{"formula": "CdZnO2", "sg": "P4mm", "case": "on the lattice of CdSnO2", "xc": "rVV10", "remark": "doubtful", "density of states within about 0.4 eV of the Fermi level [states/eV per atom]": 0.144}
{"formula": "HfTiO₄", "sg": "P-4m2", "xc": "GW (G0W0@LDA)", "theoretical smallest direct gap [eV]": 4.038}
{"formula": "K₂PdC₂", "sg": "P-3m1", "xc": "PBE", "remark": "doubtful", "hole mass (harmonic mean over directions) [m_e]": 0.750}
{"formula": "Zr2GeSiO8", "sg": "R3m", "case": "at 6 GPa", "xc": "PBE", "lattice constant a [Å]": 5.838, "lattice constant c [Å]": 28.73, "density [g/cm³]": 2.415, "mean distance to the nearest neighbour [Å]": 1.704, "shortest distance from Si to its first shell of neighbours [Å]": 1.610, "longest distance from Si to its first shell of neighbours [Å]": 1.614}
{"formula": "Co₃ZnN", "sg": "Pm-3m", "case": "FM", "xc": "RPBE", "density of states within about 0.4 eV of the Fermi level [states/eV per atom]": 0.869, "spin polarisation near the Fermi level [%]": -37.61, "largest spin moment on one atom [μB]": 1.026}
{"formula": "SrCaFeNbO6", "sg": "F-43m", "xc": "LAK", "remark": "not the ground state", "largest spin moment on one atom [μB]": 4.177}
{"formula": "MgZnO₂", "sg": "Cmmm", "case": "initial structure: Cmmm, form 1", "xc": "LDA", "lattice constant a [Å]": 7.657, "lattice constant b [Å]": 7.707, "lattice constant c [Å]": 3.246, "density [g/cm³]": 4.219, "mean distance to the nearest neighbour [Å]": 1.927, "shortest distance from Zn to another atom [Å]": 1.932}
{"formula": "brucite MgH2O2", "sg": "P-3m1", "case": "+4.5% shear strain between [0001] and [1-100]", "xc": "PBE+D3(BJ)", "theoretical band gap [eV]": 4.52}
{"formula": "Hg₃Sb", "sg": "Pmmm", "case": "under an applied pressure of 4 GPa", "xc": "PBEsol", "remark": "doubtful: the cells may differ in a second way, such as a distortion that only some of them made, so their differences needn't come from the stated change", "lattice constant a [Å]": 3.153, "lattice constant b [Å]": 5.385, "lattice constant c [Å]": 5.385, "mean distance to the nearest neighbour [Å]": 3.120, "shortest distance from Sb to its first shell of neighbours [Å]": 3.120, "longest distance from Sb to its first shell of neighbours [Å]": 3.153}
{"formula": "MgPt₂", "sg": "Fd-3m", "xc": "PBE", "lowest optical phonon at the zone centre (negative if imaginary) [cm⁻¹]": -44.75}
{"formula": "IrMoO₅", "sg": "Amm2", "case": "+1.2% equibiaxial strain in (001)", "xc": "r2SCAN", "volume [Å³ per atom]": 13.3}
{"formula": "LiNiO6Br", "sg": "P312", "case": "on the lattice of LiNiO6I", "xc": "PBE", "remark": "without LO-TO splitting", "highest zone-center phonon [cm⁻¹]": 619}
{"formula": "FeCrO4", "case": "sheet", "xc": "PBEsol", "density of states within about 0.2 eV of the Fermi level [states/eV per atom]": 1.075, "spin polarisation near the Fermi level [%]": -21.56, "largest spin moment on one atom [μB]": 1.944}
{"formula": "CuPt-ordered InGaP2", "sg": "R3m", "case": "+1.5% uniaxial strain along [0001], other dimensions held", "xc": "GLLB-SC", "hole mass (harmonic mean over directions) [m_e]": 0.212}
{"formula": "Cu", "xc": "LAK", "density of states within about 0.2 eV of the Fermi level [states/eV per atom]": 0.290, "mean Fermi velocity [10⁵ m/s]": 11.45}
{"formula": "Mg₂CdZnS₄", "sg": "I-42m", "case": "+2.4% equibiaxial strain in (001)", "xc": "HSE06@PBE", "theoretical band gap [eV]": 3.12}